## ordered Na₀.₅Li₁.₅S (space group Fd-3m, cubic)
r²SCAN results
lattice constant a: 11.73 Å

## ordered AlP₀.₅As₀.₅ (space group P3m1, trigonal), neutral point defect v_As, pure-element reservoirs, 36-atom supercell
revPBE+D3 results
remark: doubtful: it includes the strain energy of another functional's geometry
formation energy: 4.29 eV

## SiC₇ (space group P-43m, cubic)
GGA-PBE results
highest zone-centre vibration of the computed cell: 1215 cm⁻¹
energy of mixing from Si and C in the Fd-3m structure: 415.8 meV/atom

## wurtzite zinc oxide (space group P6₃mc, hexagonal), point defect N_O, 1-in-18 replacement
GGA-PBE results
net spin moment of the cell: 0.999 μB
largest spin moment on one atom: 0.300 μB

## LuNi2B2C (space group I4/mmm), (100) surface, 5.2 Å film
GGA-PBE results
surface energy: 2.27 J/m²

## PtPdGe2 (space group P21/m), (010) surface, 7.3 Å film
GGA-PBEsol results
mean distance to the nearest neighbour: 2.461 Å
distance between the film's outermost nuclei: 5.566 Å
shortest distance between two atoms: 2.425 Å

## Hf₃Zr₃SiC₂N₃ (space group Cm, monoclinic)
GGA-PBEsol results
density of states within about 0.4 eV of the Fermi level: 0.280 states/eV per atom

## ordered Sn₀.₅Si₀.₅O₂ (space group Cmmm, orthorhombic), (010) surface plane, 6.4 Å slab
GGA-PBEsol results
mean distance to the nearest neighbour: 1.853 Å
distance between the film's outermost nuclei: 5.817 Å
shortest distance between two atoms: 1.741 Å